Au2Ga2S3Se (space group C2) by DFT-HSE06 -> average Au-site bond length (4 nearest neighbors) 2.633 angstrom
ordered AuAlS0.5Te0.5Se (space group C2, No. 5) by DFT-r2SCAN -> average Au-site bond length (4 nearest neighbors) 2.683 angstrom
Au2HgCl2Br2 (space group C2) by DFT-r2SCAN -> average Au-site bond length (4 nearest neighbors) 2.788 angstrom
Au2HgSiS3Te (space group Cm) by DFT-HSE06 -> average Au-site bond length (4 nearest neighbors) 2.691 angstrom